{"compound": "Cu2Ga2Te3S", "space_group": "C2", "method": "GW (G0W0 from r2SCAN)", "calculated minimum direct band gap [eV]": 1.48, "calculated E_g^SOC [eV]": 1.39, "calculated direct band gap with SOC [eV]": 1.39}